Q: What does PBEsol give for Si: silicon with 1 B, 1 O and 1 H added, and 2 Si removed, structure 47f078?
A: The energy from the start is -0.30 eV.

Q: What does PBEsol give for HfO2: monoclinic HfO2 with 1 N, 1 Si and 1 H added, and 1 O removed, in charge state +2, structure 31a672?
A: The energy from the start is -1.43 eV.

Task: estimate the PBEsol result for In2O3: In2O3 with 4 O added, in charge state −2, structure 76ef74.
Answer: energy from the start -0.40 eV

Task: estimate the PBEsol result for MoS2: monolayer MoS2 with 4 O added, structure 079e97.
Answer: energy from the start -5.87 eV